Calculated properties

the gas-phase dissociative electron attachment e⁻ + Se(OH)(OtBu) → Se(OH)⁻ + OtBu was studied in B2GP-PLYP-D3(BJ)//ωB97X-D3(BJ) (remark: not checked against measurements), where its thermochemical threshold at 0 K equals 0.83 eV.
Within CCSD(T)//ωB97X-D3(BJ), the gas-phase dissociative ionization e⁻ + SiH2(NMe2)2 → SiH2(NMe2) + NMe2⁺ (rearranged) + 2 e⁻ (remark: not checked against measurements) is found to have a thermochemical threshold at 0 K of 9.75 eV.
the gas-phase dissociative electron attachment e⁻ + Ni(OH)(iPr-amd) → Ni(iPr-amd)⁻ (rearranged) + OH (iPr-amd: N,N'-diisopropylacetamidinato) was studied in B2GP-PLYP-D3(BJ)//ωB97X-D3(BJ) (remark: not checked against measurements; lacks the spin-orbit correction), where its thermochemical threshold at 0 K equals 3.05 eV.
the gas-phase dissociative ionization e⁻ + AlMe3(thf) → AlMe2(thf)⁺ + CH3 + 2 e⁻ (thf: tetrahydrofuran) was studied in CCSD(T)//ωB97X-D3(BJ) (remark: not checked against measurements), where its thermochemical threshold at 0 K equals 8.17 eV.